Simulation summary

* Ga8AsN7 (#225): PBEsol (remark: doubtful: the cell and its end members may not have kept one structure) energy of mixing from GaN and GaAs in the Fm-3m structure 270.8 meV/atom